| Formula | Space group | Case | Theory | Computed bandgap [eV] |
|---|---|---|---|---|
| hexagonal Lu3O | P63/mcm, #193 | at the lattice parameters of Sc3O | HSE12s+SOC | 0.00 |